First-principles data

| crystal | symmetry | case | method | remark | result |
|---|---|---|---|---|---|
| β-Si3N4 | P63/m | As on Si's site, net spin 0 μB at charge +1 and 1 μB at charge 0 | DD-r2SCAN + one-dimensional multiphonon theory with HSE06 coupling | one charge is never the lowest (negative U); such values missed their lab check badly, and real capture can be far faster | direct multiphonon capture cross-section at 300 K (hole capture at charge 0) 4.7e-24 cm² |
| regular O site near the interface between amorphous In₃GaZn₂O₈ and amorphous Al₂O₃ on top of it | - | 5.2 Å into the amorphous Al2O3 from interface 2, total charge +1, reaction: O-H → H on another O, sought towards the channel's middle | HISS | one path at one site in one model; not checked against measurements | forward barrier 0.13 eV; reverse barrier 0.16 eV; reaction energy (final less initial state) -0.03 eV |
| clean GaN(101̄0) | - | etch step PF3(g) → F (on 1 Ga) + PF2 (on 1 Ga and 1 N) (PF3 breaking its P-F bond), 0.99 nm² surface cell | RPBE//r2SCAN+rVV10 | not checked against measurements | reaction energy (from the separated reactants to the product) -1.13 eV |
| bare W(110) surface | - | reaction [C2H5S]* + Hf(NMe2)4 → NMe2* + [C2H5S]Hf(NMe2)3 (Hf(NMe2)4 = tetrakis(dimethylamido)hafnium) at a full inhibitor layer of diethyl sulfide (bound by Et2S → C2H5S* + C2H5*; 2.7 per nm²), 1.48 nm² supercell | r2SCAN+rVV10 | not checked against measurements | reaction energy (from the separated reactants to the adsorbed products) 1.38 eV; reaction energy (from the separated reactants to the separated products) 2.20 eV |
| pristine Ta(110) | - | ordered monolayer of the phosphonic acid C12H27O3P (R-PO(OH)2 → RPO3H* + ½ H2, R = dodecyl), molecules packed at 5.21 per nm², 2 to a cell | optB88-vdW on rev-vdW-DF2 geometries | not checked against measurements | reaction energy per molecule (from the uncoated surface and the gas, negative if favourable) -4.36 eV |
| surface reaction N₂(ad) → 2 N(ad) on Rh(111) with coadsorbed NH (7.9 nm⁻²) | - | surface cell area 1.01 nm² | optB88-vdW//rev-vdW-DF2 | not checked against measurements | reaction energy (each species adsorbed separately) 1.85 eV |
| a-SiO₂ with a surface OH coverage of 4.1 per nm² | - | reaction [C7H17NO2Si]H* + Hf(NMe2)4 → [C7H17NO2Si]Hf(NMe2)3* + HNMe2 (Hf(NMe2)4 = tetrakis(dimethylamido)hafnium) at a full inhibitor layer of (3-aminopropyl)triethoxysilane (bound by APTES + H* → SiC7H18NO2* + C2H6O; 1.4 per nm²), less one molecule per cell,, 1.45 nm² supercell | r2SCAN+rVV10 | not checked against measurements; one patch of a glass that a learned potential made; the slab has a lower form | transition-state energy (relative to the separated reactants) -0.36 eV |
| H interstitial in amorphous In-Zn-O (In:Zn = 1:1) | - | number of atoms: 162, sample index: 3 | r2SCAN + transition-state theory | a learned potential made the glass; the activation energy is too high, to judge by measurements | activation energy of the defect's diffusivity (charge +1, 100 to 400 °C) 1.01 eV; log10 of the diffusivity's Arrhenius prefactor in cm²/s (charge +1, 100 to 400 °C) -1.3 |
| reactant complex of the gas-phase reaction HfCp2Cl2 + Si(OH)(NH2)3 → Hf(OSi(NH2)3)CpCl2 + CpH | - | singlet; second reactant: a molecular model of a silanol on nitride; surface modeled: silicon nitride | PW6B95-D3(BJ)//ωB97X-D3(BJ) | not checked against measurements | enthalpy at 298 K relative to the separated reactants -45.6 kJ/mol |
| amorphous Hf₂Si₂O₅N₂ with one added Cu atom | - | defect charge +1, EF at mid-gap, mean over cells (lowest-energy site in each) | r2SCAN | not checked against measurements; a learned potential made the glass | solution energy (against bulk Cu) 1.04 eV; solution energy (against a free Cu atom) -2.85 eV |
| monoclinic HfO2 | P21/c | S on O's site, on the O site with 3 Hf neighbours at a mean 2.08 Å, net spin 0 μB at charge +4 and 1 μB at charge +3, in a metastable form at charge +3 | r2SCAN | it has rearranged away from the named sites; the same atoms are lower as another defect; one charge is never the lowest (negative U); such values missed their lab check | emission width at 0 K (electron capture at charge +4) 0.48 eV |
| Al₅W | P6₃22 | carbon at an interstitial site | LAK + defect scattering theory | not checked against measurements; only the initial slope, as a whole at.% may add far less | residual resistivity in the dilute limit (averaged over directions) 60.3 μΩ cm per at.% |
| gas-phase CF₂⁺ formation via e⁻ + CHF₂CF₂ → CHF₂ + CF₂⁺ + 2e⁻ | - | parent molecule: 1,1,2,2-tetrafluoroethyl radical | r2SCAN-D4//ωB97X-D3(BJ) | not checked against measurements | thermochemical threshold energy at 0 K 13.49 eV |
| H-covered Si(110) surface, apart from the reacting sites | - | reaction SiH3* + H* → SiH2* + H2(g) (elimination from an adsorbed fragment; the group's H leaves with the other site's H) at two bonded surface atoms (Si-SiH3 and Si-H), 1.25 nm² surface cell | HSE06-D3(BJ)//r2SCAN+rVV10 | not checked against measurements | activation barrier 2.63 eV |
| initially clean Ir(111) after adsorption of 1.3 Br atoms per nm² | - | reaction HBr(g) → Br(surface) + 1/2 H2(g), 0.76 nm² surface cell | r2SCAN+rVV10 | this method missed its lab check | mean reaction energy (from zero up to this coverage) -1.58 eV |
| Hf on Ga's site with added H near the interface of amorphous HfO2 on amorphous InGaZnO4 | - | 2.9 Å into the amorphous InGaZnO4 from interface 1 | HSE06 | one site in one model | net spin moment (charge state +2) 0.00 μB |